Calculated properties

## Sc2TeS2 (space group Immm)
r²SCAN+SOC results
remark: The undoped crystal's own electrons and holes change the coefficient by 10 μV/K or more up to 10¹⁸ per cm³ at 900 K, and the second set's often at heavier doping and lower temperature too. Those values hang on the gap, and on giving electrons and holes the same relaxation time. r2SCAN usually makes a gap too narrow. HSE06 gives these bands a gap of 1.43 eV
intrinsic thermopower at 600 K: 278 uV/K
intrinsic thermopower at 900 K: 149 uV/K

## zinc tungstate (space group C2/c)
r²SCAN+rVV10 results
root-mean-square displacement of Zn along one axis at 298 K: 0.096 Å
root-mean-square displacement of W along one axis at 298 K: 0.070 Å
root-mean-square displacement of O along one axis at 298 K: 0.092 Å

## TiO2(B) (space group C2/m), at 600 K
DFT-r2SCAN results
phononic part of the thermal conductivity: 4.5 W/mK
isotopically pure lattice thermal conductivity: 4.5 W/mK
κ_lat (grain size 100 nm): 3.6 W/mK
phonon thermal diffusivity: 1.4 mm²/s
CV: 3.18 MJ/(m³ K)
heat-capacity-weighted mean anharmonic linewidth relative to frequency (%): 6.7

## Ba3Si2B6O16 (space group P-1), at 600 K
DFT-r2SCAN results
phononic part of the thermal conductivity: 2.1 W/mK
isotopically pure lattice thermal conductivity: 2.2 W/mK
κ_lat (grain size 100 nm): 2.0 W/mK
phonon thermal diffusivity: 0.72 mm²/s
CV: 2.99 MJ/(m³ K)
heat-capacity-weighted mean anharmonic linewidth relative to frequency (%): 3.4

## Ba4ZrN4 (space group P-1), electron carriers
HSE06+SOC results
thermopower S with 1e+18 carriers/cm³ at 600 K: -598 uV/K
thermopower S with 1e+19 carriers/cm³ at 600 K: -400 uV/K
thermopower S with 1e+20 carriers/cm³ at 600 K: -208 uV/K
thermopower S with 1e+21 carriers/cm³ at 600 K: -54 uV/K

## Ga5As2PS3 (space group Pmm2), electron carriers
HSE06+SOC results
thermopower S with 1e+18 carriers/cm³ at 600 K: -436 uV/K
thermopower S with 1e+19 carriers/cm³ at 600 K: -251 uV/K
thermopower S with 1e+20 carriers/cm³ at 600 K: -114 uV/K

## Ba4Ir3NbO12 (space group R-3m), at 300 K
DFT-r2SCAN results
cubic-to-harmonic force ratio in percent at classical thermal displacements: 15
percentage contribution of four-phonon processes to the scattering of heat-carrying phonons: 10
percentage contribution of tunneling to thermal conductivity: 8

## YInTe3 (space group Ama2)
r²SCAN and r²SCAN+rVV10 results
remark: signs depend on the cell's orientation
lattice-mediated part of the Pockels coefficient r33: 2.06 pm/V
lattice-mediated part of the Pockels coefficient r23: -1.86 pm/V
lattice-mediated part of the Pockels coefficient r51: -0.70 pm/V
lattice-mediated part of the Pockels coefficient r13: 0.04 pm/V
lattice-mediated part of the Pockels coefficient r42: -0.45 pm/V

## SrGaSbO5 (space group C2/c), electrons
r²SCAN+SOC results
max. power factor/τ (T = 300 K): 2.4 ×10¹⁰ W/(m K² s)
max. power factor/τ (T = 600 K): 6.7 ×10¹⁰ W/(m K² s)
max. power factor/τ (T = 900 K): 12 ×10¹⁰ W/(m K² s)

## Ag2NiMnO4 (space group P2/m), at 600 K
r²SCAN+U results
lattice thermal conductivity along the a axis within a single 100 nm grain: 6.0 W/mK
single-grain lattice thermal conductivity κl (b axis, 100 nm grain): 8.6 W/mK
single-grain lattice thermal conductivity κl (c axis, 100 nm grain): 6.7 W/mK

## MgAl2(PO4)2(OH)2·8H2O (space group P-1)
DFT-r2SCAN results
remark: without LO-TO splitting
top zone-centre optical mode: 3741 1/cm

## tungsten(VI) dichloride dioxide (space group Pmc21), electron carriers
r²SCAN+SOC results
thermopower S with 1e+18 carriers/cm³ at 300 K: -532 uV/K
thermopower S with 1e+19 carriers/cm³ at 300 K: -334 uV/K
thermopower S with 1e+20 carriers/cm³ at 300 K: -141 uV/K
thermopower S with 1e+21 carriers/cm³ at 300 K: -19 uV/K

## Sr2Cu2O5 (space group Pbam)
r²SCAN+SOC results
remark: The undoped crystal's own electrons and holes change the coefficient by 10 μV/K or more up to 10²¹ per cm³ at 300 K, up to 10²¹ at 600 K and up to 10²¹ at 900 K, and the second set's often at heavier doping and lower temperature too. Those values, of which some even have their sign reversed, hang on the overlap, and on giving electrons and holes the same relaxation time. r2SCAN can close a real gap. HSE06 gives these bands a gap of 0.29 eV
intrinsic electrical conductivity divided by the relaxation time at 300 K: 42 ×10¹⁸ per Ω m s
intrinsic electrical conductivity divided by the relaxation time at 600 K: 50 ×10¹⁸ per Ω m s
intrinsic electrical conductivity divided by the relaxation time at 900 K: 58 ×10¹⁸ per Ω m s

## LiGeNbO5 (space group Pnma), mobile holes (h⁺)
HSE06+SOC results
thermopower S with 1e+18 carriers/cm³ at 300 K: 681 uV/K
thermopower S with 1e+19 carriers/cm³ at 300 K: 483 uV/K
thermopower S with 1e+20 carriers/cm³ at 300 K: 288 uV/K
thermopower S with 1e+21 carriers/cm³ at 300 K: 114 uV/K

## Ba2RhNbO6 (space group Fm-3m), at 300 K
DFT-r2SCAN results
phononic part of the thermal conductivity: 10 W/mK
isotopically pure lattice thermal conductivity: 10 W/mK
κ_lat (grain size 100 nm): 6.6 W/mK
phonon thermal diffusivity: 4.1 mm²/s
CV: 2.50 MJ/(m³ K)
heat-capacity-weighted mean anharmonic linewidth relative to frequency (%): 1.5

## Ba2CuUO6 (space group I4/m)
DFT-r2SCAN results
remark: without LO-TO splitting
top zone-centre optical mode: 729 1/cm

## BaCaMgP2 (space group Cmc21), mobile holes (h⁺)
HSE06+SOC results
thermopower S with 1e+18 carriers/cm³ at 300 K: 435 uV/K
thermopower S with 1e+19 carriers/cm³ at 300 K: 243 uV/K
thermopower S with 1e+20 carriers/cm³ at 300 K: 98 uV/K
thermopower S with 1e+21 carriers/cm³ at 300 K: 29 uV/K

## La2Ti3O9 (space group P-1), electron carriers
r²SCAN+SOC results
thermopower S with 1e+18 carriers/cm³ at 900 K: -734 uV/K
thermopower S with 1e+19 carriers/cm³ at 900 K: -536 uV/K
thermopower S with 1e+20 carriers/cm³ at 900 K: -336 uV/K
thermopower S with 1e+21 carriers/cm³ at 900 K: -130 uV/K

## RbCrV2O7 (space group P2/c), at 600 K
r²SCAN+U results
Λ_median of heat-carrying phonons: 6.4 nm
median group velocity of heat-carrying phonons: 2.5 km s⁻¹
median τ of heat-carrying phonons: 3.0 ps

## Ag2CdSiS4 (space group Pmn21)
DFT-r2SCAN results
hole polaron coupling constant α: 1.3
electron Fröhlich coupling constant: 0.62

## Nb7As4 (space group C2/m)
DFT-PBEsol results
maximum phonon energy: 40 meV

## wurtzite beryllium sulphide
DFT-r2SCAN results
wavenumber of the most intense infrared band: 566 1/cm
intensity of the strongest IR band: 723 km/mol
sum of IR intensities: 1128 km/mol
maximum polar LO phonon wavenumber: 671 1/cm

## CaZnGe2N4 (space group I-4), at 300 K
DFT-r2SCAN results
upper cut-off frequency enclosing 50% of the integrated spectral thermal conductivity κ(ω) for 100 nm grains: 86 1/cm
upper cut-off frequency enclosing 90% of the integrated spectral thermal conductivity κ(ω) for 100 nm grains: 220 1/cm

## La2TiO5 (space group Pnma), at 300 K
DFT-r2SCAN results
median vg of heat-carrying phonons along the direction of lowest κ: 3.0 km s⁻¹
median lifetime of heat-carrying phonons along the direction of lowest thermal conductivity: 18 ps